Calculated properties

Pd2Zn3 [R-3m], Hg substituting for Zn (next to 6 Pd and 8 Zn), 1/21 substitution
functional: MACE-MPA-0 (machine-learned potential)
substitution energy: 1.0 eV

Ta4Nb3W3 [Amm2]
functional: r²SCAN
V/N: 17 Å³ per atom